clean Ge(001)-2×1, neutral Te atom on Ge's site, 1.28 nm² cell by r²SCAN+rVV10 (remark: this method missed its lab check; may include the trapping of the dopant's carrier) → ΔE(9→2), negative when favorable -1.69 eV, segregation energy from layer 9 to layer 3 (beneath a dimer row), negative if favorable -1.09 eV, layer-9-to-layer-4 segregation energy, inter-row position, negative values favour segregation -0.61 eV, ΔE$_{seg}$ (L9 → L6), <0 favourable -0.27 eV
Hf$_{0.5}$Zr$_{0.5}$O$_2$ (polar orthorhombic, No. 29) doped with La on 3.12% of cation sites and H on 1.56% of anion sites, zero external stress, random alloy modelled by one Zr$_{16}$Hf$_{15}$LaO$_{63}$H SQS by r²SCAN+rVV10 → mean net Bader charge of La 2.12 e, mean net Bader charge of Hf 2.73 e, mean net Bader charge of Zr 2.69 e, mean net Bader charge of O -1.36 e, mean net Bader charge of H -0.62 e
GaAl$_7$N$_8$ (#8), Mn atom occupying a Ga lattice site (Mn$_\text{Ga}$), chemically ordered alloy by r2SCAN meta-GGA → d$_{NN}$(Mn–N) at q = +2 1.81 Å, off-centre displacement of the Mn atom at charge +2 0.02 Å, d$_{NN}$(Mn–N) at q = +1 1.88 Å, off-centre displacement of the Mn atom at charge +1 0.05 Å, d$_{NN}$(Mn–N) at q = 0 1.92 Å, off-centre displacement of the Mn atom at charge 0 0.01 Å
4H-SiC(000-1), with one H on each top C atom, etch step (*Si)3CH + O(g) → (*Si)3C• + OH(g) (O• taking H), 0.98 nm² cell by RPBE//r²SCAN+rVV10 (remark: r2SCAN+rVV10 missed its lab check on barriers; its electronic state is in doubt; on the hexagonally stacked one of this polytype's two terraces; semilocal DFT tends to lower or remove radicals' barriers) → reverse activation energy from the adsorbed products 0.33 eV, effective activation energy E$_a$,eff (largest uphill climb from any state to a later one, desorption included) 0.32 eV